DFT results

GaInPSb/InAs (cation first, ε = −1.2% in InAs) was studied in our DFT code (r2SCAN) (remark: positive if it keeps its carrier in the second material), where its valence band offset equals -0.306 eV and its CBO equals 0.305 eV. AlP on Si at +1% strain, cation first was studied in our DFT code (r2SCAN) (remark: positive if it keeps its carrier in the second material), where its valence band offset equals 1.39 eV and its CBO equals -0.109 eV. Within our DFT code (r2SCAN), anion-first GaP on +1% strained Si (remark: positive if it keeps its carrier in the second material) is found to have a valence band offset of 0.101 eV and a CBO of 0.984 eV. GaIn3P2As2/AlGa3As2Sb2 (cation first, ε = −0.2% in AlGa3As2Sb2) was studied in VASP (PBE) (remark: positive if it keeps its carrier in the second material), where its valence band offset equals 0.420 eV and its CBO equals -0.221 eV. cation-first AlInAs2/AlIn3As4 at +0.25% strain with Ge–Ge pairs was studied in our DFT code (LDA) (remark: positive if it keeps its carrier in the second material), where its valence band offset equals 0.303 eV and its CBO equals -0.0194 eV. MgZn3Se4/Ga3InAs4 (cation first, ε = +0.8% in Ga3InAs4) was studied in VASP (LAK) (remark: positive if it keeps its carrier in the second material), where its valence band offset equals 1.46 eV and its CBO equals 0.106 eV. cation-first AlInP2/Ga3InAs4 at −0.6% strain with Si–Si pairs was studied in VASP (LAK) (remark: positive if it keeps its carrier in the second material), where its valence band offset equals 1.15 eV and its CBO equals 0.0791 eV. Within VASP (LAK), GaP strained by +1.9% and capped with Al3GaP4, anion layer first (remark: positive if it keeps its carrier in the second material) is found to have a valence band offset of 0.486 eV and a CBO of -0.193 eV. AlIn3PAs3/AlGaAsSb (cation first, ε = +0.95% in AlGaAsSb) was studied in HSE06 with PBE spin-orbit shift and PBE potential alignment (remark: positive if it keeps its carrier in the second material), where its valence band offset equals 0.452 eV and its CBO equals -0.156 eV. Within our DFT code (LDA), GaP strained by +1.4% and capped with AlGaP2, anion layer first (remark: positive if it keeps its carrier in the second material) is found to have a valence band offset of 0.281 eV and a CBO of -0.154 eV. Al3GaAsSb3/In2PAs (cation first, ε = +0.3% in In2PAs) was studied in our DFT code (LDA) (remark: positive if it keeps its carrier in the second material), where its valence band offset equals -0.289 eV and its CBO equals 0.533 eV. AlIn3As2Sb2 on InAs at −1.2% strain, cation first was studied in our DFT code (r2SCAN) (remark: positive if it keeps its carrier in the second material), where its valence band offset equals -0.316 eV and its CBO equals 0.489 eV. AlAs/In2PAs (cation first, ε = +0.5% in In2PAs) was studied in our DFT code (r2SCAN) (remark: positive if it keeps its carrier in the second material), where its valence band offset equals 0.0675 eV and its CBO equals 0.666 eV. Ga4As3Sb strained by −1% and capped with Ga3InPAs3, anion layer first was studied in VASP (LAK) (remark: positive if it keeps its carrier in the second material), where its valence band offset equals 0.361 eV and its CBO equals 0.135 eV. Si5Ge3 on Ge (ε = −1.2%) was studied in VASP (PBE) (remark: positive if it keeps its carrier in the second material), where its valence band offset equals 0.397 eV and its CBO equals -0.114 eV. Within VASP (LAK), the InP/Ge heterojunction with cation–Ge interface bonds and +1% strain in the Ge (remark: positive if it keeps its carrier in the second material) is found to have a valence band offset of 1.06 eV and a CBO of 0.109 eV. Within our DFT code (r2SCAN), InAs strained by −1% and capped with InP, anion layer first (remark: positive if it keeps its carrier in the second material) is found to have a valence band offset of 0.213 eV and a CBO of 0.563 eV. Al3GaAs4 on GaAs at −1% strain, cation first was studied in VASP (PBE) (remark: positive if it keeps its carrier in the second material), where its valence band offset equals 0.381 eV and its CBO equals 0.203 eV. AlGaAs2/GaAs (cation first, ε = −0.7% in GaAs) was studied in HSE06 with PBE spin-orbit shift and PBE potential alignment (remark: positive if it keeps its carrier in the second material), where its valence band offset equals 0.285 eV and its CBO equals 0.172 eV. GaIn3As2Sb2 on InAs at +0.8% strain, cation first was studied in VASP (LAK) (remark: positive if it keeps its carrier in the second material), where its valence band offset equals -0.401 eV and its CBO equals 0.0918 eV. AlGaAs2 on Ga4As3Sb at +0% strain, cation first was studied in our DFT code (PBE) (remark: positive if it keeps its carrier in the second material), where its valence band offset equals 0.386 eV and its CBO equals 0.499 eV. GaInAsSb/Ga3InAs4 (cation first, ε = −0.5% in Ga3InAs4) was studied in VASP (PBE) (remark: positive if it keeps its carrier in the second material), where its valence band offset equals -0.557 eV and its CBO equals -0.0565 eV. Within VASP (PBE), GaIn3As4/AlGa3As2Sb2 (cation first, ε = +0.8% in AlGa3As2Sb2) (remark: positive if it keeps its carrier in the second material) is found to have a valence band offset of 0.249 eV and a CBO of -0.460 eV. Within our DFT code (LDA), AlSb/Ga3InAs4 (cation first, ε = +0% in Ga3InAs4) (remark: positive if it keeps its carrier in the second material) is found to have a valence band offset of -0.570 eV and a CBO of 1.07 eV.